Simulation summary

Q: What does r2SCAN meta-GGA give for Y3AgO6 (space group P2/m)?
A: The volume is 13.4 A^3/atom.

Task: estimate the TM result for Fe2Ni2Tl (space group R-3m).
Answer: volume 13.0 A^3/atom

Q: What does vdW-DF3-opt2 give for BeCdGe2As4 (space group I-42m) (remark: doubtful: it includes the strain energy of another functional's geometry)?
A: The ΔH_f is -0.07 eV/atom.

Task: estimate the r2SCAN meta-GGA result for Sr2PbS4 (space group P21/m).
Answer: electron effective mass 0.48 m_0

Q: What does PBEsol+DMFT give for L12 TiCo3 (space group Pm-3m) (ε_biax = -2.4% in the (110) plane)?
A: The maximum long-time d-shell magnetic moment in the paramagnetic phase is 0.360 μ_B, the maximum instantaneous local moment of a d shell is 1.616 μ_B and the quasiparticle mass enhancement is 1.628.

Q: What does PET-OMat-S (machine-learned potential) give for AuGeSb (space group P213) (remark: without LO-TO splitting)?
A: The ω_max(Γ) is 173 cm⁻¹.

Q: What does DFT-LDA give for ordered BaS0.2Se0.8 (space group Immm) (under uniaxial strain of +1.6% in the [010] direction)?
A: The theoretical energy band gap is 2.00 eV.

Q: What does PET-OMAD-S (machine-learned potential) give for Bi4P2Se3S (space group Cm)?
A: The G_Hill is 19.26 GPa, the VRH-averaged elastic modulus E is 49.49 GPa, the largest normal-mode wavenumber at the simulation cell's Brillouin-zone center is 410.8 cm⁻¹, the ν (Hill average) is 0.284, the speed of sound (longitudinal, polycrystalline) is 2.896 km s⁻¹ and the speed of sound (shear waves, polycrystal) is 1.589 km s⁻¹.

Q: What does MACE-MPA-0 (machine-learned potential) give for LaCu2Si3 (space group P6/mmm)?
A: The bulk modulus is 94 GPa.

Task: estimate the PET-OMAD-S (machine-learned potential) result for Sr6S5Te (space group C2/m).
Answer: bulk modulus 49 GPa

Task: estimate the MS1 result for ZrNb2C2 (space group Immm).
Answer: ΔH_f -0.67 eV/atom

Task: estimate the HSE06 hybrid DFT result for ordered Ba0.5Sr0.5LaAu2Sn2 (space group C2/m).
Answer: theoretical energy band gap 0.00 eV

Task: estimate the DFT-LDA result for CuAlSTe (space group Cc).
Answer: ΔH_f -0.54 eV/atom

Task: estimate the BLYP result for AgTlGeH6 (space group P312).
Answer: volume 14.5 A^3/atom

Task: estimate the SevenNet-0 (machine-learned potential) result for CsGeF3 (space group R3c).
Answer: volume 23.1 A^3/atom

Q: What does PET-OMAD-S (machine-learned potential) give for MgSnPAs (space group I212121)?
A: The volume is 26.1 A^3/atom.